Compound & Theory & Remark & Grain boundary energy [J/m²] \\
\hline
(30-32)[1-210] symmetric tilt grain boundary in hcp Hf & PBEsol & the same calculation in r2SCAN missed its lab check; may depend on the cell's size & 0.721 \\